| crystal | space group | system | theory | remark | result |
|---|---|---|---|---|---|
| SiO2 | Pm-3m | interstitial H | r2SCAN, against HSE06's band edges | - | donor ionization energy 2.87 eV; deepest defect level measured from the nearest band edge 2.87 eV; energy of the defect's acceptor level (E_VBM = 0) 4.50 eV; ΔE_form(H_i, q = +1, E_F = E_VBM) for a H2 gas reservoir -1.57 eV |
| tetragonal Cu2InAlTe4 | I-4 | H interstitial defect | r2SCAN, against HSE06's band edges | - | donor ionization energy 0.88 eV; energy of the defect's acceptor level (E_VBM = 0) 0.62 eV; deepest defect level measured from the nearest band edge 0.62 eV; H⁺ interstitial formation energy at the valence band edge 1.30 eV |
| orthorhombic K2AcF5 | Cmcm | Ba substituting for K | r2SCAN, against HSE06's band edges | - | donor ionization energy 1.02 eV; deepest defect level measured from the nearest band edge 1.02 eV |
| trigonal ZnGeTe2 | P3m1 | H interstitial defect | r2SCAN+rVV10, against HSE06's band edges | - | donor ionization energy 0.67 eV; energy of the defect's acceptor level (E_VBM = 0) 0.80 eV; deepest defect level measured from the nearest band edge 0.67 eV; H⁺ interstitial formation energy at the valence band edge 0.96 eV |
| chalcopyrite BeGeAs2 | - | H interstitial defect | r2SCAN+rVV10, against HSE06's band edges | - | donor ionization energy 0.37 eV; energy of the defect's acceptor level (E_VBM = 0) 0.91 eV; deepest defect level measured from the nearest band edge 0.37 eV; H⁺ interstitial formation energy at the valence band edge 1.52 eV |
| stannite-type Cu2ZnSiTe4 | - | H interstitial defect | r2SCAN, against HSE06's band edges | - | donor ionization energy 0.68 eV; energy of the defect's acceptor level (E_VBM = 0) 0.34 eV; deepest defect level measured from the nearest band edge 0.34 eV; H⁺ interstitial formation energy at the valence band edge 1.45 eV |
| trigonal In6AsP5 | P3m1 | H interstitial defect | r2SCAN+rVV10, against HSE06's band edges | - | donor ionization energy 0.21 eV; energy of the defect's acceptor level (E_VBM = 0) 0.95 eV; deepest defect level measured from the nearest band edge 0.21 eV; H⁺ interstitial formation energy at the valence band edge 1.12 eV |
| rhombohedral Mg4As2Te | R-3m | H interstitial defect | r2SCAN, against HSE06's band edges | - | donor ionization energy 0.59 eV; energy of the defect's acceptor level (E_VBM = 0) 0.75 eV; deepest defect level measured from the nearest band edge 0.59 eV; H⁺ interstitial formation energy at the valence band edge 1.17 eV |
| rhombohedral SrBiAlTiO6 | R3 | Li interstitial defect | r2SCAN, against HSE06's band edges | - | donor ionization energy 0.94 eV; deepest defect level measured from the nearest band edge 0.94 eV |
| tetragonal ZnBe3Te4 | P-4m2 | H interstitial defect | r2SCAN, against HSE06's band edges | - | donor ionization energy 1.85 eV; deepest defect level measured from the nearest band edge 0.80 eV; energy of the defect's acceptor level (E_VBM = 0) 0.80 eV; H⁺ interstitial formation energy at the valence band edge 1.44 eV |
| tetragonal Li6Cu4Be5Sn4SiS20 | I-4 | Ni substituting for Cu | r2SCAN, against HSE06's band edges | - | donor ionization energy 1.80 eV; energy of the defect's acceptor level (E_VBM = 0) 2.41 eV; deepest defect level measured from the nearest band edge 1.00 eV; defect emission peak energy 1.53 eV; classical barrier for nonradiative carrier capture 2.15 eV |
| 2H-SiC | P63mc | interstitial Cu | r2SCAN, against HSE06's band edges | - | donor ionization energy 0.20 eV; deepest defect level measured from the nearest band edge 0.20 eV |
| trigonal CaInS2Cl | P3m1 | Sr substituting for Ca | r2SCAN+rVV10, against HSE06's band edges | relaxed again to a c axis 7% shorter than its try's | donor ionization energy 2.02 eV; deepest defect level measured from the nearest band edge 0.38 eV |
| monoclinic ZnBeSnSiN4 | Pc | B substituting for Si | r2SCAN, against HSE06's band edges | - | donor ionization energy 2.55 eV; energy of the defect's acceptor level (E_VBM = 0) 1.07 eV; deepest defect level measured from the nearest band edge 1.07 eV |
| wurtz-stannite Li2CdSiS4 | - | P substituting for S | r2SCAN, against HSE06's band edges | - | donor ionization energy 2.49 eV; energy of the defect's acceptor level (E_VBM = 0) 2.04 eV; deepest defect level measured from the nearest band edge 1.82 eV; acceptor-related photoluminescence band maximum ħω_max 1.45 eV; classical barrier for nonradiative carrier capture 0.88 eV |
| orthorhombic YScAl2O6 | Pmn21 | Cu interstitial defect | r2SCAN, against HSE06's band edges | - | donor ionization energy 1.21 eV; energy of the defect's acceptor level (E_VBM = 0) 6.07 eV; deepest defect level measured from the nearest band edge 1.81 eV |
| trigonal Li2Ca2Sn2Te5 | P-3m1 | H interstitial defect | r2SCAN+rVV10, against HSE06's band edges | - | donor ionization energy 0.84 eV; energy of the defect's acceptor level (E_VBM = 0) 0.33 eV; deepest defect level measured from the nearest band edge 0.33 eV; H⁺ interstitial formation energy at the valence band edge 1.53 eV |
| tetragonal TlInTe2 | I4/mcm | interstitial H | r2SCAN, against HSE06's band edges | - | donor ionization energy 0.09 eV; energy of the defect's acceptor level (E_VBM = 0) 1.05 eV; deepest defect level measured from the nearest band edge 0.09 eV; H⁺ interstitial formation energy at the valence band edge 0.99 eV |
| tetragonal Al4C2SeS | I-4 | H interstitial defect | r2SCAN, against HSE06's band edges | - | donor ionization energy 0.41 eV; deepest defect level measured from the nearest band edge 0.41 eV; energy of the defect's acceptor level (E_VBM = 0) 1.88 eV; H⁺ interstitial formation energy at the valence band edge -0.25 eV |
| tetragonal LaTmO2Te | I4mm | H interstitial defect | r2SCAN, against HSE06's band edges | 4f levels left out | donor ionization energy 1.39 eV; energy of the defect's acceptor level (E_VBM = 0) 0.76 eV; deepest defect level measured from the nearest band edge 0.76 eV |
| rhombohedral Sr3Sb2O6 | R-3 | Ag substituting for Sr | r2SCAN, against HSE06's band edges | - | donor ionization energy 2.67 eV; E_A − E_V for Ag 1.37 eV; deepest defect level measured from the nearest band edge 1.37 eV |
| rhombohedral Sr4SnSe2S3 | R-3m | H interstitial defect | r2SCAN, against HSE06's band edges | - | donor ionization energy 1.20 eV; energy of the defect's acceptor level (E_VBM = 0) 1.05 eV; deepest defect level measured from the nearest band edge 1.05 eV; H⁺ interstitial formation energy at the valence band edge 0.77 eV |
| trigonal MgBe2Te2Se | P3m1 | H interstitial defect | r2SCAN+rVV10, against HSE06's band edges | - | donor ionization energy 2.28 eV; energy of the defect's acceptor level (E_VBM = 0) 0.48 eV; deepest defect level measured from the nearest band edge 0.48 eV; H⁺ interstitial formation energy at the valence band edge 1.45 eV |
| orthorhombic Zn2Be3Te5 | Cmc21 | H interstitial defect | r2SCAN, against HSE06's band edges | - | donor ionization energy 2.09 eV; energy of the defect's acceptor level (E_VBM = 0) 0.51 eV; deepest defect level measured from the nearest band edge 0.51 eV; H⁺ interstitial formation energy at the valence band edge 1.56 eV |